Q: What does r²SCAN+D3(BJ)-ATM give for a neutral Hg vacancy (site 3 of 3) in Hg3Zn5S7Se (P3m1) (48-atom cell, from the pure elements) (remark: doubtful: it includes the strain energy of another functional's geometry)?
A: The formation energy E_f is 2.4 eV.

Q: What does DFT-PBEsol give for neutral antisite Mn on the Au sublattice (site 3 of 5) in Ag3Au12Mn (P4/mmm, No. 123) (32-site supercell, all Δμ = 0 relative to the elemental phases)?
A: The formation energy E_f is 0.2 eV.

Q: What does hybrid DFT (HSE06) give for a neutral Si-on-Au antisite in V4AuSiC2 (P-6m2) (32-atom cell, from the pure elements) (remark: doubtful: it includes the strain energy of another functional's geometry)?
A: The formation energy E_f is -0.1 eV.

Task: estimate the SevenNet-0 (machine-learned potential) result for a neutral W vacancy defect (next to 6 Te) in ordered WS0.5Te1.5 (Pmn2_1, No. 31) (24-site supercell, all Δμ = 0 relative to the elemental phases) (remark: doubtful: it includes the strain energy of another functional's geometry).
Answer: formation energy E_f 0.8 eV

Task: estimate the DFT (r2SCAN) result for a neutral Si vacancy defect (site 2 of 5) in Ge7Si5 (Pm, No. 6) (24-atom supercell, Si-rich conditions).
Answer: formation energy E_f 3.1 eV

Q: What does PET-OMat-S (machine-learned potential) give for a neutral Mo-on-Ni antisite in MoNi3 (Pm-3n) (32-atom cell, Ni-rich)?
A: The formation energy E_f is 1.4 eV.

Q: What does MACE-MPA-0 (machine-learned potential) give for a neutral O vacancy in Sc4InBiO (P21/m) (28-atom cell, from the pure elements)?
A: The formation energy E_f is 6.2 eV.

Q: What does DFT (r2SCAN) give for a neutral As vacancy defect (site 2 of 2) in Al5In2P5As2 (R3m, No. 160) (42-site supercell, all Δμ = 0 relative to the elemental phases)?
A: The formation energy E_f is 4.6 eV.

Q: What does hybrid DFT (HSE06) give for a neutral Ag vacancy defect (site 2 of 2) in HfAg2RbCsSe4 (P2, No. 3) (36-site supercell, all Δμ = 0 relative to the elemental phases) (remark: doubtful: it includes the strain energy of another functional's geometry)?
A: The formation energy E_f is 1.9 eV.

Q: What does DFT (r2SCAN) give for neutral antisite Sb on the As sublattice (site 2 of 3) in Al6As5Sb (Pmm2, No. 25) (72-site supercell, all Δμ = 0 relative to the elemental phases)?
A: The formation energy E_f is 0.9 eV.

Q: What does DFT (r2SCAN) give for neutral O at an interstitial site in Al5InN5P (P3m1, No. 156) (48-site supercell, all Δμ = 0 relative to the elemental phases)?
A: The formation energy E_f is -2.1 eV.

Task: estimate the DFT (r2SCAN) result for a neutral Ba vacancy defect (site 1 of 2) in Nb2Ba3LiO9 (P-3m1, No. 164) (45-site supercell, all Δμ = 0 relative to the elemental phases).
Answer: formation energy E_f 10.4 eV

Task: estimate the PET-OMat-S (machine-learned potential) result for neutral antisite Ge on the Mn sublattice (site 3 of 3) in Mn3CuLa2Ge4 (P-4m2, No. 115) (30-site supercell, all Δμ = 0 relative to the elemental phases).
Answer: formation energy E_f 0.5 eV

Task: estimate the rMS-RPBEl result for a neutral Mo vacancy (site 3 of 3) in NbMo3S2Se6 (P3m1) (36-atom cell, from the pure elements) (remark: doubtful: it includes the strain energy of another functional's geometry).
Answer: formation energy E_f 5.6 eV

Q: What does DFT-PBEsol give for a neutral Pt vacancy defect (12-fold site) in Pt3YP (Pm, No. 6) (30-site supercell, all Δμ = 0 relative to the elemental phases)?
A: The formation energy E_f is 1.9 eV.

Task: estimate the BLYP result for a neutral Ag-on-Cu antisite (site 3 of 3) in AgCu7 (Cmmm) (32-atom cell, Cu-rich) (remark: doubtful: it includes the strain energy of another functional's geometry).
Answer: formation energy E_f 0.2 eV